DFT results

* monoclinic Sn2TaSe4Te2 [C2/m, No. 12], biaxially strained by -0.5% in the (001) plane: r2SCAN+D3(BJ) minimum optical phonon frequency ω_min at the Γ point (imaginary modes negative) -45.40 cm^-1
* tetragonal ScNb2Al [P4/mmm, No. 123]: r2SCAN E_f -0.17 eV/atom
* Ti2SiN [R3m]: SevenNet-l3i5 (machine-learned potential) minimum optical phonon frequency ω_min at the Γ point (imaginary modes negative) 179.8 cm^-1
* rhombohedral Sc2Zr3Zn2 [R3m, No. 160]: PET-MAD-S 1.6 (machine-learned potential) E_f -0.18 eV/atom
* trigonal nickel perrhenate [P-3m1, No. 164], biaxially strained by +3% in the (0001) plane: RS-DDH largest atomic spin magnetic moment 1.779 Bohr magnetons
* tetragonal Rb2ZnSnTe4 [I-42m, No. 121]: PET-MAD-S 1.6 (machine-learned potential) volume per atom 35.8 Å^3/atom
* CaLi2Zn2 [I4/mmm], on the lattice of CaCu2Zn2: HSE06 (remark: without LO-TO splitting) top zone-centre optical mode 416 cm^-1
* rhombohedral CaCdAsCl [R-3m, No. 166]: rVV10 reciprocal of the direction-averaged inverse hole effective mass 0.285 m₀, VRH shear modulus G 19.33 GPa, VRH Young's modulus 50.14 GPa, elastic constant C11 80.18 GPa, elastic constant C12 35.84 GPa
* Li2Ga2S3Se [C2]: HSE06 calculated band gap Eg 3.94 eV
* tetragonal ordered Ba0.25Sr0.25Ca0.5O [P4/mmm, No. 123]: PBEsol volume per atom 16.5 Å^3/atom
* BaSrCaMoO6 [F-43m]: r2SCAN minimum optical phonon frequency ω_min at the Γ point (imaginary modes negative) -152.8 cm^-1, mean clamped-ion dielectric constant 4.370, n_avg (long-wavelength limit, mean over directions) 2.091, birefringence Δn (ne − no) 0.000
* rhombohedral Ga2AlBAs4 [R3m, No. 160]: HSE06 calculated direct band gap 0.816 eV, reciprocal of the direction-averaged inverse hole effective mass 0.173 m₀
* tetragonal HfTiSn [I4mm, No. 107]: OFR2 volume per atom 19.6 Å^3/atom
* hexagonal Zn3Si [P63/mmc, No. 194]: r2SCAN DOS within ~0.2 eV of EF 0.351 states/eV per atom
* Nb2CuCS2 [P3m1]: PBEsol volume per atom 14.3 Å^3/atom
* cubic Sr6PbO8 [Fm-3m, No. 225]: PBEsol VRH shear modulus G 50.52 GPa, VRH Young's modulus 126.9 GPa, elastic constant C11 162.7 GPa, elastic constant C12 48.72 GPa, elastic constant C44 46.61 GPa